DFT results

SbPo2Te2 (space group R-3m) was studied in r²SCAN, where its root-mean-square band velocity at EF equals 11.27 10⁵ m/s, its unscreened plasma frequency along a equals 7.76 eV, its plasma frequency for light polarized along b equals 7.76 eV and its plasma frequency ωp along c equals 6.02 eV.

the La-Os compound La3Os (space group R-3c) was studied in r²SCAN, where its crystal density equals 7.09 g/cc, its decomposition energy (negative if stable) equals 45 meV/atom, its cohesive energy equals 5.10 eV atom⁻¹ and its electronic DOS g(EF) equals 0.81 per eV per atom.

The (2 1 1) surface plane of Sc-Hf-Au compound ScHfAu2 (space group Fm-3m) was studied in r²SCAN, where its electron work function equals 3.71 eV.

Within r²SCAN, PbPoO3 (space group Cc) is found to have a formation energy of -1.12 eV atom⁻¹.

Within r²SCAN+U, TbBiV2W2O12 (space group Pc) (remark: 4f levels left out) is found to have a calculated VBM–CBM gap of 1.14 eV.

the scandium titanium oxide Sc2Ti3O9 (space group C2/c) was studied in r²SCAN, where its bulk elastic modulus equals 191 GPa.

the copper nickel oxide Cu2NiO3 (space group Pmmn) was studied in Boltzmann equation in r²SCAN+U, where its coherence fraction κC/κL at room temperature (r2SCAN+U, BTE) equals 1.78 % and its mean phonon Γ/ω at room temperature (r2SCAN+U BTE) equals 1.53 %.

Within HSE06, CsIn(TeO3)BrCl (space group P-1) is found to have a calculated VBM–CBM gap of 4.61 eV.

Within r²SCAN, the (2 1 3) surface plane of gold aluminum sulfide AuAlS2 (space group I-42d) (remark: perhaps lowered by a distortion) is found to have a surface energy per unit area of 0.27 J/m^2.

Within r²SCAN, the chromium titanium oxide Cr2TiO5 (space group C2/c) is found to have a largest local moment of 2.31 μB, a μ0M of 0.00 T and an energetic preference for ferromagnetism over the lowest-lying alternative ordering of -36 meV per magnetic atom.

Within r²SCAN, MoB3As5 (space group P3m1) is found to have a magnetic moment of 0.00 μB per atom.

CsCuO (space group I4/mmm) was studied in r²SCAN+U, where its calculated minimum direct band gap equals 1.72 eV.

Within r²SCAN+rVV10, the cesium cadmium palladium telluride Cs4CdPdTe4 (space group Ibam) is found to have a volume per atom of 43.9 Å^3/atom.

Within r²SCAN, the Pt-Au-Be compound Pt2Au2Be (space group P6_3/mmc) is found to have a crystal density of 17.72 g/cc, a cohesive energy of 4.70 eV atom⁻¹ and an electronic DOS g(EF) of 0.343 per eV per atom.

Within Boltzmann transport with scattering in proportion to the density of states (r²SCAN's bands fitted to HSE06's, with spin-orbit coupling), ordered ZnGe0.5Si0.5N2 (space group I-4) (temperature: 600, bands: hse06, doping: 21) is found to have a thermoelectric power for 10²¹ holes/cm³ at 600 K assuming a relaxation time inversely proportional to the density of states of 172 uV/K.

Within r²SCAN, for one domain at 0 K, LiBaMgGaS4 (space group I-4) is found to have a magnitude of the longitudinal piezoelectric coefficient d33 along c of 0.0 pC/N.